Simulation summary

- m-HfO2, Re_{Hf}, N↑ − N↓ equivalent to 2 μB at q = -1 and 3 μB at q = -2: HISS (remark: a lower electronic state was found; one charge is never the lowest (negative U); the spin is unsure; the carrier changes its orbital on the way; one vibration describes it poorly; from an extrapolated curve; such barriers missed their lab check, and real ones can be far lower) classical electron capture barrier at charge -1 from the configuration coordinate diagram 1.09 eV, activation barrier for capture of an electron at charge -1, Marcus model 0.48 eV